Computed values

formula	symmetry	system	method	remark	result
α-quartz SiO2(0001) surface at a geminal hydroxyl coverage of 9.7 nm⁻²	-	Cl atom (bonded to Hf; one of 4 alike) of intact adsorbed HfCl4, areal coverage of 0.70 per square nanometer	r2SCAN ΔSCF on r2SCAN+rVV10 geometries	not checked against measurements	Cl 2p3/2 XPS chemical shift referenced to the Cl atom bonded to Hf in the free HfCl4 molecule -1.94 eV; initial-state part of BE(Cl 2p3/2) − BE(2p3/2 of Hf-bonded Cl in HfCl4 gas) -1.21 eV; Cl 2p3/2 BE shift due to final-state effects, referenced to Cl bound to Hf in HfCl4 vapor -0.73 eV
alpha-titanium	P63/mmc, no. 194	In_Ti center	RPBE	the same calculation in PBEsol missed its lab check	relaxation volume ΔV_rel 4.2 Å3; biaxial strain coefficient of the formation energy, (001) plane, tensile strain positive -4 meV/%; strain derivative of the defect formation energy under uniaxial tension along [100] -1 meV/%
gas-phase reaction Ir(hfac)(C2H4)2 + H2 → IrH(C2H4)2 + Hhfac	-	hfac: hexafluoroacetylacetonato	transition-state theory on r2SCAN-D4//PBE0-D3(BJ)	not checked against measurements; the saddle lies below the separated products; oxidative addition wasn't searched	log10 of the rate per molecule in s⁻¹ at a co-reactant partial pressure of 100 Pa and 200 °C -5.7; log10 of the rate per molecule in s⁻¹ at a co-reactant partial pressure of 100 Pa and 300 °C -3.9; log10 of the rate per molecule in s⁻¹ at a co-reactant partial pressure of 100 Pa and 400 °C -2.7
amorphous TiO2 with 4.1 OH per nm²	-	reaction aniline → aniline* (which only swaps a proton with the surface), 1.46 nm² cell	r2SCAN+rVV10	one patch of a glass that a learned potential made; the saddle may be that of another motion	dTS(H–O) of the bond formed in the reaction 0.96 Å; dTS(N–Ti) of the bond formed in the reaction 1.95 Å; N–H separation at the saddle point for the bond that breaks 3.68 Å; TS imaginary frequency (lower bound) 210 1/cm
bare Ru(0001)	-	surface Ru atom (bonded to 9 Ru, and to C of the adsorbate; level with the adsorbate-free surface's top heavy atom) beside intact adsorbed CF3COOH, coverage 0.99 per nm²	PBEsol ΔSCF on r2SCAN+rVV10 geometries	its lab check passed, but had no case like this	Ru 3d5/2 binding energy (referenced to the Fermi level, calibrated to one measured line) 279.67 eV; Ru 3d5/2 core-level shift with respect to the substrate line -0.33 eV
gas-phase ion-pair dissociation e⁻ + GaBr3(CO) → GaBr2(CO)⁺ + Br⁻ + e⁻	-	-	PBE0-D3(BJ)//ωB97X-D3(BJ)	not checked against measurements	Eth (thermochemical, 0 K) 7.62 eV
perovskite SrTiO3 with 3 Ba for Sr in 4 formula units	-	lowest arrangement found, (111) film clamped to the lattice of SrRuO3, space group Pm	r2SCAN+rVV10	not checked against measurements; for one orientation of the dopants	maximum displacement of oxygen atoms from their ideal sites 0.04 Å
bare Mo(110)	-	surface Mo atom (bonded to 10 Mo, and to W and Cl of the adsorbate; level with the adsorbate-free surface's top heavy atom; one of 3 alike) beside the adsorbed product of the step WCl4* → WCl3* + Cl* (earlier: WCl5 dissociates at its bond to Cl), coverage 0.89 per nm²	RPBE ΔSCF on r2SCAN+rVV10 geometries	its lab check passed, but had no case like this; the product may have lower forms	Mo 3d5/2 binding energy (referenced to the Fermi level, calibrated to one measured line) 227.63 eV; Mo 3d5/2 core-level shift with respect to the substrate line -0.26 eV